Simulation summary

Compound; Case; Functional; Remark; Result
bare NiAl(110); ordered monolayer of the carboxylic acid C7H6O2 (R-COOH → RCOO* + ½ H2, R = phenyl); r2SCAN+rVV10 on rev-vdW-DF2 geometries; "not checked against measurements; a small difference, which magnifies errors"; differential reaction energy per molecule from 3.46 to 4.33 molecules/nm² (negative = favorable) -2.2 eV
polar orthorhombic (Pca21) Hf0.75Zr0.25O2 with Mg on 6.25% of the cation sites and compensating vacancies on 3.12% of the O sites; stress-free, one quasi-random Hf23Zr7Mg2O62 cell; HSE06; -; "mean static k value at fixed strain 21.3; static dielectric constant for E ∥ a (long axis), clamped cell 18.6; b-axis static k value at fixed strain 22.1; polar-axis (c) static dielectric constant, strain-clamped 23.1"
a-SiO2 with a low mass density; reaction Si-O + H2 → Si-H + H-O of one molecule with one Si-O bond, at one 1.62 Å bond picked for a low transition state, with the attacked Si bonded to 4 O, and the leaving O to 2 Si at an angle of 129° to the bond, before the molecule comes; r2SCAN+rVV10; the glass is a bond-switching model; "QTAIM charge of the attacked Si center 3.26 e; leaving O Bader charge -1.63 e"
adsorbed Ru(PF3)3 on Al/Ru-terminated RuAl(110); -; r2SCAN+rVV10//rev-vdW-DF2; "the same calculation in rev-vdW-DF2 missed its lab check; the slab's lower magnetic state isn't used"; formation energy taking Ru(s), HF(g), PH3(g) and H2(g) as the reference states -8.55 eV
a-GeS2; reaction S-S + HCl → S-Cl + H-S of one molecule with one S-S bond, at one 2.05 Å bond picked for a low transition state, with the attacked S bonded to 1 S and 1 Ge, and the leaving S to 1 S and 1 Ge at an angle of 100° to the bond; r2SCAN on r2SCAN+rVV10 geometries; "the same calculation in r2SCAN+rVV10 missed its lab check on reaction energies; a learned potential made the glass; the attacked bond doesn't fully break"; reaction energy relative to the gas-phase molecule and the pristine glass (negative = exothermic) 1.22 eV
Ta(CH3O)5(NH2)* on the N-terminated ε-TaN(10-11) surface; -; optB88-vdW//rev-vdW-DF2; "the same calculation in rev-vdW-DF2 missed its lab check; some starts fell apart, so it may be short-lived"; reaction energy of formation from solid tantalum and the gases CH4, H2O, NH3 and H2 -3.27 eV
gas-phase dissociative electron attachment e⁻ + CrCp(OH) → Cr(OH)⁻ + Cp; -; CCSD(T)//ωB97X-D3(BJ); not checked against measurements; 0 K thermochemical threshold energy 2.77 eV
gas-phase silylation Ti(N(CH3)2)2Cl2 + Si2H6 → Ti(N(CH3)2)(SiH3)Cl2 + SiH3N(CH3)2; -; PW6B95-D3(BJ)//ωB97X-D3(BJ); not checked against measurements; ΔrH(298 K) 66.2 kJ mol⁻¹
hydroxylated (-111)-oriented monoclinic HfO2 surface with 2.3 × 10¹⁴ terminal and 2.3 × 10¹⁴ bridging OH per cm²; band of the scissor of CH2 bonded to C and Si (one mode per cell) at the reacting site after the step O-H* + Si(nPr)Cl3 → O-Si(nPr)Cl2* + HCl, 1.3 nm² cell; PBEsol; "not checked against measurements; the product may have lower forms; rough, from few k-points"; total in-plane IR intensity per cell (both components added) 3.1 km/mol
single V atom on S-deficient freestanding monolayer 1T-TiS2, with a closest pair of S atoms removed from the top and bottom surfaces; -; RPBE on r2SCAN+rVV10 geometries; "the same calculation in r2SCAN+rVV10 missed its lab check; the empty opening is metastable; a lower state that displaces an atom of the sheet isn't counted"; "E_bind at the most favourable binding site, free-atom reference, positive when bound 4.14 eV; energy of the lowest-energy site referenced to the adatom on the pristine sheet 0.27 eV"
amorphous Ga-Zn oxide (Ga:Zn = 2:1); "Ga atom (with a share of the trapped electrons; neighbours O at 1.87, 1.94 and 1.95 Å; nearest metal Zn at 2.33 Å; 5.92 Å from the defect) at interstitial H (charge -1; as a hydroxyl; nearest metals Zn at 2.3 Å, Ga at 2.4 Å, Zn at 2.9 Å, Ga at 2.9 Å and Ga at 3.1 Å)"; LAK on r2SCAN geometries; "such values missed their lab check; a learned potential made the glass; metals trap two of the electrons; includes a lasting rearrangement of the glass"; "⁷¹Ga NMR quadrupolar coupling parameter C_Q -26.3 MHz; η (EFG) 0.17"
single Si atom on free-standing h-BN (monolayer), four-atom vacancy of one N and its three neighbours, 6 rim–H terminations; at the transition state for passing through; r2SCAN+rVV10; -; "distance to the membrane center plane 0.02 Å; Si Bader charge 0.14 e; Si magnetic moment integrated in the PAW sphere 0.00 μB; distance d(Si–N) from the guest Si to the sheet's closest N 2.07 Å; maximum displacement of the membrane atoms 1.13 Å; sheet deformation energy 1.62 eV"